DFT-r2SCAN run on WMnRuGa (F-43m) finished: net magnetic moment = 0.0 μB per atom
r²SCAN+rVV10 run on C10H12CoN2O6S (C2/c) finished: net magnetic moment = 0.0 μB per atom
r²SCAN+U run on ZnMn3Nb2O9 (P3c1) finished: net magnetic moment = 0.3 μB per atom
DFT-r2SCAN run on EuZnSi (P63/mmc) finished: net magnetic moment = 2.3 μB per atom
r²SCAN+U+rVV10 run on Cs3Ag2NiCl9 (P-3m1) finished: net magnetic moment = 0.0 μB per atom
DFT-r2SCAN run on TaVSi (P-62m) finished: net magnetic moment = 0.4 μB per atom
DFT-r2SCAN run on MgWPt6 (P4/mmm) finished: net magnetic moment = 0.0 μB per atom
DFT-r2SCAN run on CrPt2Cu (P4/mmm) finished: net magnetic moment = 0.8 μB per atom